formula; space group; case; method; remark; defect formation energy [eV]
Hf₅N₂; C2/c; neutral Hf vacancy, 8f (0.1, 0.43, 0.96), under hafnium-rich growth conditions; r²SCAN; -; 3.7
trirutile-type MgTa₂O₆; -; neutral O vacancy, 8j site at (0.3, 0.3, 0.32), O-rich conditions; r²SCAN; -; 6.9
W₂Fe₅SiB₂; P4/mbm; neutral W vacancy, W-rich; r²SCAN; -; 2.8
AgCd2GaTe4; I-42m; neutral Te vacancy, Te-rich; r2SCAN+rVV10; -; 2.6
Ca₇CuPt₂O₁₂; C2; neutral O vacancy, Wyckoff position 4c at (0.21, 0.8, 0.46), O-rich limit; r²SCAN; -; 2.9
Ni₂Ga₃; P-3m1; neutral Ga vacancy, 2d (1/3, 2/3, z) with z = 0.64, Ga-rich chemical potentials; r²SCAN; ends as Ni on Ga's site beside a vacancy of Ni; 2.0
stannite-type Cu₂ZnGeSe₄; -; neutral Zn vacancy, Zn-rich; r²SCAN; -; 1.3
BaNd₂Mn₂O₇; I4/mmm; neutral Mn vacancy, Mn-rich; r2SCAN+U; -; 2.9
Ba₇Ir₁₂B₁₂; R-3m; neutral Ba vacancy, Wyckoff 3a, (x, y, z) = (0, 0, 0), Ba-rich chemical potentials; r²SCAN; -; 1.9
CaSnO₃; R-3; neutral Ca vacancy, Ca-rich; r²SCAN; -; 10.2
LaPt2Si2; P4/nmm; neutral Pt vacancy, site 2a at 0.75 0.25 0, Pt-rich; r²SCAN; -; 1.9
Ba₆In₅N; R-3c; neutral In vacancy, Wyckoff position 12c at (0, 0, 0.19), In-rich limit; r²SCAN; -; 1.5
YB₁₂; Fm-3m; neutral B vacancy, B-rich; r²SCAN; -; 3.6
ZrIn₃; I4/mmm; neutral Zr vacancy, Zr-rich; r²SCAN; -; 1.4
Ba₂Bi₂O₅; P2₁/c; neutral O vacancy, 4e (0.31, 0.73, 0.96), O-rich environment; r²SCAN; -; 3.5